Compound & Space group & System & Functional & Remark & net unpaired spin on all carbon atoms combined [electrons] & net unpaired spin on all iridium atoms combined [electrons] & net unpaired spin on all silicon atoms combined [electrons] \\
\hline
3C-SiC & F-43m & Ir on Si's site, 3C polytype, charge 0, spin 1/2, about Cs symmetry & r2SCAN on HSE06 geometries & probably depends on the cell's size & 0.36 & 0.18 & 0.45 \\